First-principles data

| Compound | Symmetry | measured | Functional | Remark | Result |
|---|---|---|---|---|---|
| MnPO4 | No. 15 | - | r2SCAN+U | - | hole mass (at 18° from the normal to the ab plane) 10 m_e; hole mass (along b) 17 m_e; hole mass (at 18° from a) 26 m_e |
| SrCaAu3 | No. 63 | - | DFT (r2SCAN) | - | theoretical band gap 0.00 eV |
| Cr(NH3)4ICl2 | No. 12 | - | r2SCAN+U+rVV10 | - | field gradient Vzz (Cl) 10.5 ×10²¹ V/m²; field gradient's asymmetry (Cl) 0.12; quadrupole coupling size (Cl) 20.8 MHz; highest NQR line (Cl) 10.4 MHz |
| BaCaTe4 | P4/nbm | - | r2SCAN+rVV10 | - | gap slope with pressure -19.5 meV/GPa; theoretical gap slope with log volume 0.72 eV; theoretical least direct gap slope with log volume 1.67 eV; hydrostatic bulk modulus 36.8 GPa |
| MgZr2Pd2 | P4/mbm | - | DFT (r2SCAN) | - | states at the Fermi level 0.57 per eV per atom |
| Zr6Co2Al | No. 71 | - | DFT (r2SCAN) | - | mean Bader charge (Zr) 0.90 e; mean Bader charge (Co) -1.98 e; mean Bader charge (Al) -1.42 e |
| La3FeBi | R3m | - | r2SCAN+rVV10 | - | resistivity times mean free path along worst axis 13.8 ×10⁻¹⁶ Ω m² |
| Zr3Rh2PdZnIn2 | Amm2 | - | DFT (r2SCAN) | - | elastic constant (C11) 152 GPa; elastic constant (C12) 118 GPa; elastic constant (C13) 117 GPa; elastic constant (C22) 200 GPa; elastic constant (C23) 110 GPa; elastic constant (C33) 214 GPa |
| SmAgPb | No. 186 | - | DFT (r2SCAN) | - | mean Bader basin volume (Sm) 20.9 Å³; mean Bader basin volume (Ag) 24.1 Å³; mean Bader basin volume (Pb) 31.7 Å³ |
| K2TlNpSe4 | No. 10 | - | r2SCAN+rVV10 | - | formation energy -1.27 eV per atom |
| Ag4Au2Bi3 | C2/m | - | DFT (r2SCAN) | - | states at the Fermi level 0.37 per eV per atom |
| Ni3Pt | No. 47 | Ni0.75Pt0.25 (alloy): saturation moment per atom 0.44 μB | r2SCAN + spin-orbit coupling | - | magnetic anisotropy constant 4.40 MJ/m³; magnetic anisotropy energy 0.44 meV per magnetic atom; magnetic anisotropy field 16 T; magnetic hardness parameter 3.44; bound on the energy product 93 kJ/m³; spin magnetisation 0.68 T |
| MgPt4Zn3 | I4/mmm | - | DFT (r2SCAN) | - | formation energy -0.71 eV per atom |
| C13H13ClN4O | No. 2 | - | r2SCAN+rVV10 shifted to the HSE06 gap | - | refractive index at 589 nm (at 11° from c) 1.65; refractive index at 589 nm (at 51° from a) 1.88; refractive index at 589 nm (at 37° from b) 2.13 |
| Ga4SnSb2Se | No. 121 | - | r2SCAN + spin-orbit coupling | - | valence spin splitting 0.00 meV; valence spin splitting coefficient α 0.26 eV Å; conduction spin splitting 0.00 meV; conduction spin splitting coefficient α 0.06 eV Å |
| V10Ga6N | No. 162 | - | DFT (r2SCAN) | - | electrons per atom (filled shells, V 3d) 3.9; band centre from the Fermi level (filled shells, V 3d) -1.62 eV; electrons per atom (filled shells, Ga 4s) 1.1; band centre from the Fermi level (filled shells, Ga 4s) -7.01 eV; electrons per atom (filled shells, Ga 4p) 2.5; band centre from the Fermi level (filled shells, Ga 4p) -2.89 eV |
| KCaAsO4 | No. 63 | - | r2SCAN shifted to the HSE06 gap | - | refractive index at 589 nm (along a) 1.67; refractive index at 589 nm (along b) 1.71; refractive index at 589 nm (along c) 1.68 |
| C16H13Cl5CoN4 | No. 2 | - | r2SCAN+rVV10 | - | other spins edge below the valence band top 0.93 eV; other spins edge above the conduction band bottom 0.01 eV |
| C16H19IO3S | No. 2 | - | hybrid DFT (HSE06) | - | theoretical least direct gap 3.99 eV; theoretical band gap with spin-orbit coupling 3.96 eV; theoretical least direct gap with spin-orbit coupling 3.96 eV |
| LiSnRuO4 | No. 74 | - | DFT (r2SCAN) | - | electrons per atom (filled shells, Sn 5s) 0.7; band centre from the Fermi level (filled shells, Sn 5s) -7.72 eV; electrons per atom (filled shells, Sn 5p) 0.9; band centre from the Fermi level (filled shells, Sn 5p) -6.06 eV; electrons per atom (filled shells, Ru 4d) 6.3; band centre from the Fermi level (filled shells, Ru 4d) -2.52 eV |
| Ca2FePtO6 | No. 12 | - | r2SCAN+U | - | sizes of spin moments (with spin-orbit coupling, Fe) 3.90 μB; sizes of spin moments (with spin-orbit coupling, Pt) 0.03 μB |
| Sc2HfGa6 | P6/mmm | - | DFT (r2SCAN) | - | states at Fermi level with spin-orbit coupling 0.29 per eV per atom |
| BaSe3 | No. 7 | - | r2SCAN+rVV10 | - | bulk over shear modulus 4.25; longitudinal sound speed 2.74 km/s; transverse sound speed 1.16 km/s; mean sound speed 1.31 km/s; Debye temperature 124 K; minimum lattice thermal conductivity 0.28 W/(m K) |
| Sr4Al6MoO16 | I-4m2 | - | DFT (r2SCAN) | - | distance to the next valence band 0.41 eV |
| La3Rh2Au2Ge4 | Immm | - | DFT (r2SCAN) | - | electrons per atom (filled shells, Au 5d) 9.5; band centre from the Fermi level (filled shells, Au 5d) -5.35 eV; electrons per atom (filled shells, Ge 4s) 1.4; band centre from the Fermi level (filled shells, Ge 4s) -9.03 eV; electrons per atom (filled shells, Ge 4p) 2.9; band centre from the Fermi level (filled shells, Ge 4p) -3.09 eV |
| CrCo2 | Cmcm | - | DFT (r2SCAN) | - | field gradient Vzz (Cr) -1.18 ×10²¹ V/m²; field gradient's asymmetry (Cr) 0.71; quadrupole coupling size (Cr) 4.28 MHz; highest NQR line (Cr) 2.31 MHz |
| La3CoSi3 | P-1 | - | DFT (r2SCAN) | - | mean Bader charge (La) 1.23 e; mean Bader charge (Co) -0.66 e; mean Bader charge (Si) -1.01 e |
| Cu3Ag | No. 59 | - | DFT (r2SCAN) | metallic, and in good metals electrons carry most of the heat | bulk over shear modulus 3.74; longitudinal sound speed 4.46 km/s; transverse sound speed 1.98 km/s; mean sound speed 2.24 km/s; Debye temperature 283 K; minimum lattice thermal conductivity 0.85 W/(m K) |
| LaRh2B2 | I4/mmm | - | DFT (r2SCAN) | - | permittivity at 633 nm (ε1) 5.1; permittivity at 633 nm (ε2) 16 |
| PaSnBr6 | No. 12 | - | r2SCAN+rVV10 | - | sizes of spin moments (with spin-orbit coupling, Pa) 0.90 μB |
| ZrTiB4 | No. 191 | - | DFT (r2SCAN) | - | interband ε2 (0.5 eV) 36; interband ε2 (0.75 eV) 36; interband ε2 (1 eV) 35; interband ε2 (1.25 eV) 34; interband ε2 (1.5 eV) 29; interband ε2 (2 eV) 23 |
| HoAuSn | P63mc | - | DFT (r2SCAN) | - | formation energy -0.91 eV per atom |